Simulation summary

r2SCAN+rVV10 shifted to the HSE06 gap predicts that AlC4N2H4Br3 (C2/c) has a threshold energy for direct absorption of 1 per micrometer of 3.63 eV, a calculated optical absorption onset relative to E_g of 0.02 eV, a threshold energy for direct absorption of 10 per micrometer of 3.81 eV, a 589 nm absorption coefficient due to k-conserving transitions of 0.00 per μm and an ideal PCE at 0.5 μm absorber thickness (direct transitions only) of 0.8 %.
r2SCAN+U gives La2CuFeO6 (P21/c) an elastic constant C11 of 296 GPa, an elastic constant C12 of 125 GPa, an elastic constant C13 of 133 GPa, an elastic constant C22 of 243 GPa, an elastic constant C23 of 90.5 GPa and an elastic constant C33 of 270 GPa.
r2SCAN meta-GGA predicts that Ta2W3Mo2 (R-3m) has a tantalum 5d occupation number per atom of 3.9, a barycentre of the filled part of the Ta 5d band referenced to the Fermi energy of -2.48 eV, a tungsten 5d occupation number per atom of 4.9, a barycentre of the filled part of the W 5d band referenced to the Fermi energy of -2.64 eV, a molybdenum 4d occupation number per atom of 5.3 and a barycentre of the filled part of the Mo 4d band referenced to the Fermi energy of -2.51 eV.
r2SCAN+rVV10 gives Ce3PaRb4S8 (No. 166) a protactinium 5f occupation number per atom of 1.9, a barycentre of the filled part of the Pa 5f band referenced to the Fermi energy of -1.34 eV, a sulfur 3p occupation number per atom of 4.8 and a barycentre of the filled part of the S 3p band referenced to the Fermi energy of -4.03 eV.
HSE06 hybrid DFT predicts that Rb2EuMgSb2 (P-4m2) has a calculated band-gap energy of 1.49 eV.
r2SCAN meta-GGA predicts that O10Re2Yb3 (No. 12) has a V/N of 12.0 Å³/atom.
r2SCAN meta-GGA gives CrVO4-type InPO4 (Cmcm) a c-axis electron effective mass of 0.36 m₀, an electron effective mass along the a axis of 0.40 m₀ and an effective electron mass in the b direction of 0.48 m₀.
r2SCAN+rVV10 predicts that C12H11NO2S2 (P-1) has an energy above the convex hull of 239 meV/atom, a cohesion energy of 4.92 eV per atom and a mass per unit volume of 1.60 g/cm³.
r2SCAN meta-GGA predicts that N4SiTi3 (No. 221) has an electric field gradient V_zz at Ti of -0.52 ×10²¹ V/m², an asymmetry parameter η of the Ti EFG tensor of 0.02, a magnitude of C_Q(Ti) of 3.11 MHz, a highest pure quadrupole resonance frequency of titanium of 0.667 MHz and an electric field gradient V_zz at Si of -0.01 ×10²¹ V/m².
r2SCAN shifted to the HSE06 gap + SOC gives BBiRaS4 (No. 12) a n (λ = 589 nm, E at 32° to a) of 2.42, an index of refraction at 589 nm for light polarized 21° from the c-axis of 2.76 and a refractive index along the b axis at 589 nm of 3.13.
r2SCAN+rVV10 predicts that SSeZr (No. 186) has a VB1–VB2 splitting of 0.00 eV.
HSE06 hybrid DFT gives BNiO3 (No. 167) a largest absolute integrated magnetization in any Ni atomic sphere of 1.26 μ_B.
r2SCAN+rVV10 predicts that C10H9N3O4 (P-1) has a conduction-band effective mass of 7.80 m₀.
r2SCAN+rVV10 shifted to the HSE06 gap gives rock salt potassium chloride a threshold energy for direct absorption of 10 per micrometer of 7.32 eV, a 589 nm absorption coefficient due to k-conserving transitions of 0.00 per μm and an ideal PCE at 0.5 μm absorber thickness (direct transitions only) of 0.0 %.
r2SCAN+rVV10 predicts that BaInLaS4 (No. 11) has a m_e* at 6° from [10−1] of 0.51 m₀, an effective electron mass in the b direction of 0.62 m₀ and a m_e* at 7° from [101] of 0.69 m₀.
r2SCAN+U+rVV10 shifted to the HSE06 gap gives CrF8In2Ti (No. 2) a n(0) of 1.95, an electronic dielectric constant of 3.78, an index of refraction at 589 nm of 2.07, an optical anisotropy Δn in the long-wavelength limit of 0.190, a Δn at 589 nm of 0.308 and a threshold energy for direct absorption of 1 per micrometer of 2.62 eV.